Calculated properties

Measurements on bulk Si (diamond, Fd-3m) find a smallest direct gap of 3.4 eV (approximate). When the (11$\bar{2}$0) surface of hexagonal diamond Si in P6$_3$/mmc (7.7 Å film, hydrogen-capped) is calculated with PBE0@PBE, the theoretical min. direct gap is 3.272 eV. When a neutral Sn vacancy in K2SnO3 in Pnma (24-atom cell) is calculated with PBEsol, the total spin moment m$_s$ of the cell is 2.001 μB and the highest spin moment of any atom is 0.380 μB. When Ag$_4$Al$_3$GaSe$_4$Te$_4$ in C2 is calculated with PBEsol, the CBM effective mass is 0.09 m_0. When FeTi$_2$S$_2$Se$_2$ in C2/m is calculated with MACE-MPA-0 (machine-learned potential), the frequency of the lowest Γ-point optical mode (negative values denote imaginary frequencies) is 106.6 1/cm.